Compound	Space group	System	Method	Remark	Result
CaAg<sub>2</sub>In	-	film with its surfaces parallel to the (10-10) planes, about 8 Å thick (on the ordered crystal's own axes)	GGA-PBEsol	-	work function 3.5 eV
wurtzite ZnSe	-	C at the Se position, 1 in 18	optPBE-vdW	doubtful	substitution energy 5.4 eV
NiAs-type IrSn	P63/mmc	Sb substituting for Ir, 8.33% Sb	r²SCAN+D3(BJ)-ATM	-	density of states within about 0.4 eV of the Fermi level 0.454 states/eV per atom
rhombohedral ordered Mg<sub>0.5</sub>Cd<sub>0.5</sub>S<sub>0.75</sub>Te<sub>0.25</sub>	#160	-	HSE06	-	volume 27 Å³/atom